Computed values

crystal & symmetry & case & functional & remark & result \\
\hline
Ba$_2$H$_2$S & P-3m1 & - & DFT-PBEsol & - & K$_0$ 37 GPa \\
As$_2$La$_3$P & Immm & (0 0 1) facet, 12.9 Å thick & DFT-HSE06 & doubtful: this k-mesh is coarse for a metal & EA 3.5 eV \\